With HSEsol, we obtain for K2LiScP2 in Pccm an average volume per atom of 24.8 Å³/atom.